perovskite RbCuF3 (I4/mcm, No. 140) was studied in SevenNet-l3i5 (machine-learned potential), where its shear modulus (Hill average) equals 17.43 GPa, its Young's modulus (Hill average) equals 43.88 GPa, its elastic constant C11 equals 45.13 GPa, its elastic constant C12 equals 4.20 GPa, its elastic constant C13 equals 28.57 GPa and its elastic constant C33 equals 113.1 GPa.

Within PET-OMat-S (machine-learned potential), Ti6NbVCo8 (I4/mmm, No. 139) is found to have a shear modulus (Hill average) of 58.65 GPa, a Young's modulus (Hill average) of 156.3 GPa, a highest zone-centre vibration of the computed cell of 303.4 cm⁻¹, an energy of mixing from Ti3VCo4 and Ti3NbCo4 in the P4/mmm structure of 9.198 meV/atom, a Poisson's ratio (Hill average) of 0.333 and a longitudinal speed of sound in a polycrystal of 5.763 km/s.

PdAu2Zn2 (R-3m) was studied in PET-OMat-S (machine-learned potential), where its shear modulus (Hill average) equals 28.22 GPa, its Young's modulus (Hill average) equals 78.63 GPa, its elastic constant C11 equals 196.6 GPa, its elastic constant C12 equals 114.2 GPa, its elastic constant C13 equals 92.67 GPa and its elastic constant C33 equals 139.3 GPa.

Y2IrSi (Amm2, No. 38) was studied in PET-OMat-S (machine-learned potential), where its shear modulus (Hill average) equals 29.81 GPa, its Young's modulus (Hill average) equals 80.80 GPa, its Poisson's ratio (Hill average) equals 0.355, its longitudinal speed of sound in a polycrystal equals 4.209 km/s, its transverse speed of sound in a polycrystal equals 1.994 km/s and its elastic Debye temperature equals 238.2 K.

Within SevenNet-0 (machine-learned potential), Hf4IrAu (P4/mmm, No. 123) is found to have a shear modulus (Hill average) of 20.07 GPa, a Young's modulus (Hill average) of 57.37 GPa, an elastic constant C11 of 163.6 GPa, an elastic constant C12 of 131.8 GPa, an elastic constant C13 of 121.5 GPa and an elastic constant C33 of 145.6 GPa.

Within PET-OMat-S (machine-learned potential), Hf3Cu (P4/mmm, No. 123) is found to have a shear modulus (Hill average) of 55.82 GPa, a Young's modulus (Hill average) of 144.2 GPa, an elastic constant C11 of 187.2 GPa, an elastic constant C12 of 71.32 GPa, an elastic constant C13 of 88.62 GPa and an elastic constant C33 of 164.7 GPa.

CdSiPAs (I212121, No. 24) was studied in PBEsol, where its shear modulus (Hill average) equals 35.83 GPa, its Young's modulus (Hill average) equals 92.65 GPa, its Poisson's ratio (Hill average) equals 0.293, its longitudinal speed of sound in a polycrystal equals 5.165 km/s, its transverse speed of sound in a polycrystal equals 2.795 km/s and its elastic Debye temperature equals 329.9 K.

Ti4Ta2C5 (C2/m, No. 12) was studied in PET-OMAD-S (machine-learned potential), where its shear modulus (Hill average) equals 153.8 GPa, its Young's modulus (Hill average) equals 370.6 GPa, its Poisson's ratio (Hill average) equals 0.205, its longitudinal speed of sound in a polycrystal equals 7.083 km/s, its transverse speed of sound in a polycrystal equals 4.315 km/s and its elastic Debye temperature equals 634.0 K.

Within MACE-MPA-0 (machine-learned potential), FeN2 (Pnnm, No. 58) (remark: doubtful: it relaxed to a cell whose proportions differ from the given one's by over 8%) is found to have a shear modulus (Hill average) of 120.3 GPa, a Young's modulus (Hill average) of 309.4 GPa, a Poisson's ratio (Hill average) of 0.286, a longitudinal speed of sound in a polycrystal of 8.246 km/s, a transverse speed of sound in a polycrystal of 4.513 km/s and an elastic Debye temperature of 753.5 K.

KAgC2 (P4/mmm) was studied in r2SCAN, where its shear modulus (Hill average) equals 15.66 GPa, its Young's modulus (Hill average) equals 40.49 GPa, its elastic constant C11 equals 29.92 GPa, its elastic constant C12 equals 15.16 GPa, its elastic constant C13 equals 1.99 GPa and its elastic constant C33 equals 297.4 GPa.

GdBiO4 (P21/c, No. 14) was studied in SevenNet-l3i5 (machine-learned potential), where its shear modulus (Hill average) equals 45.65 GPa, its Young's modulus (Hill average) equals 119.7 GPa, its Poisson's ratio (Hill average) equals 0.311, its longitudinal speed of sound in a polycrystal equals 4.476 km/s, its transverse speed of sound in a polycrystal equals 2.344 km/s and its elastic Debye temperature equals 321.4 K.

Ga2AlP2Sb (Imm2, No. 44) was studied in PET-MAD-S 1.6 (machine-learned potential), where its shear modulus (Hill average) equals 39.97 GPa, its Young's modulus (Hill average) equals 100.1 GPa, its Poisson's ratio (Hill average) equals 0.252, its Vickers hardness (empirical estimate) equals 6.035 GPa, its longitudinal speed of sound in a polycrystal equals 5.338 km/s and its transverse speed of sound in a polycrystal equals 3.075 km/s.